DFT results

## NiClI (R3m), at 1 GPa
PBE+D3(BJ) results
total magnetic moment per atom: 0.7 Bohr magnetons per atom

## Sb2RuFeO6 (C2/m)
PBE results
total magnetic moment per atom: 0.5 Bohr magnetons per atom